Calculated properties

* Ti(NEtMe)4 adsorbed on hydroxylated α-Al2O3(0001), with 15.3 bridging OH per nm², coverage 0.73 per nm², intact: r²SCAN+rVV10 shortest nonbonded distance from adsorbate C to surface H 2.45 Å, largest change in Ti-N bond length on adsorption 0.018 Å